First-principles data

## V3CrB4 (#25)
r2SCAN meta-GGA results
interband part of Im ε(ω) at a photon energy of 3 eV: 16
interband part of Im ε(ω) at a photon energy of 5 eV: 11

## Rb2LaThS4 (#10)
r²SCAN+rVV10 results
interband part of Im ε(ω) at a photon energy of 0.5 eV: 0.45
interband part of Im ε(ω) at a photon energy of 0.75 eV: 0.96
interband part of Im ε(ω) at a photon energy of 1 eV: 3.1
interband part of Im ε(ω) at a photon energy of 1.25 eV: 1.8
interband part of Im ε(ω) at a photon energy of 1.5 eV: 1.1
interband part of Im ε(ω) at a photon energy of 2 eV: 2.0

## Zr2IrAu (#123)
r2SCAN meta-GGA results
interband part of Im ε(ω) at a photon energy of 0.5 eV: 85
interband part of Im ε(ω) at a photon energy of 0.75 eV: 73
interband part of Im ε(ω) at a photon energy of 1 eV: 50
interband part of Im ε(ω) at a photon energy of 1.25 eV: 32
interband part of Im ε(ω) at a photon energy of 1.5 eV: 23
interband part of Im ε(ω) at a photon energy of 2 eV: 15

## ZrTi4In (#65)
r2SCAN meta-GGA results
interband part of Im ε(ω) at a photon energy of 0.5 eV: 57
interband part of Im ε(ω) at a photon energy of 0.75 eV: 44
interband part of Im ε(ω) at a photon energy of 1 eV: 41
interband part of Im ε(ω) at a photon energy of 1.25 eV: 40
interband part of Im ε(ω) at a photon energy of 1.5 eV: 32
interband part of Im ε(ω) at a photon energy of 2 eV: 25

## Pr2Zn5Sn (#63)
r2SCAN meta-GGA results
interband part of Im ε(ω) at a photon energy of 3 eV: 17
interband part of Im ε(ω) at a photon energy of 5 eV: 7.6

## GdZn (#221)
r2SCAN meta-GGA results
interband part of Im ε(ω) at a photon energy of 0.5 eV: 22
interband part of Im ε(ω) at a photon energy of 0.75 eV: 28
interband part of Im ε(ω) at a photon energy of 1 eV: 28
interband part of Im ε(ω) at a photon energy of 1.25 eV: 24
interband part of Im ε(ω) at a photon energy of 1.5 eV: 22
interband part of Im ε(ω) at a photon energy of 2 eV: 20

## Sc4PS4 (I4/m)
r2SCAN meta-GGA results
interband part of Im ε(ω) at a photon energy of 3 eV: 6.2
interband part of Im ε(ω) at a photon energy of 5 eV: 6.5

## TiPd2Pt9 (#123)
r2SCAN meta-GGA results
interband part of Im ε(ω) at a photon energy of 0.5 eV: 152
interband part of Im ε(ω) at a photon energy of 0.75 eV: 112
interband part of Im ε(ω) at a photon energy of 1 eV: 68
interband part of Im ε(ω) at a photon energy of 1.25 eV: 50
interband part of Im ε(ω) at a photon energy of 1.5 eV: 41
interband part of Im ε(ω) at a photon energy of 2 eV: 27